We ran rev-vdW-DF2 on the TS for inward diffusion of H at Mo(100) (H areal density 1.3 nm⁻², path endpoints: lowest-energy sites on the surface and up to 2.15 Å below it) (remark: rough, as the saddle is mainly a motion of other atoms) and found that its H local-mode frequency, lower of two normal to the migration path, host frozen is 760 cm⁻¹ and its higher of the two H vibrational frequencies perpendicular to the path (host atoms fixed) is 1487 cm⁻¹.